First-principles data

trigonal Ge3S2Te4 (#156) by DFT (PBEsol) => density of states within about 0.2 eV of the Fermi level 0.682 states/eV per atom
CoAu7 (I4/mmm) by EAM (force field) (remark: doubtful) => shear modulus (Hill average) 35.00 GPa, Young's modulus (Hill average) 98.44 GPa, Poisson's ratio (Hill average) 0.406, longitudinal speed of sound in a polycrystal 3.476 km/s, transverse speed of sound in a polycrystal 1.381 km/s, elastic Debye temperature 183.8 K
monoclinic Al6NiTi (#12), at 10 GPa by DFT-LDA => density of states within about 0.2 eV of the Fermi level 0.406 states/eV per atom
tetragonal Pt7Cr (#139), +3% uniaxial strain along [001] by WC => magnetic moment 0.33 μB per atom